Calculated properties

Q: What does DSH give for an O_i^× center in cubic perovskite MnCsCl3 (periodic cell with 30 atoms)?
A: The calculated largest energy gap near the Fermi level is 6.648 eV, the calculated highest occupied to lowest unoccupied eigenvalue gap is 6.648 eV, the cell spin magnetic moment is 0.000 μB and the maximum site-projected spin moment is 4.693 μB.

Task: estimate the DFT-PBEsol result for orthorhombic PdSr3 (space group Cmcm).
Answer: density of states within about 0.4 eV of the Fermi energy 0.683 states/eV per atom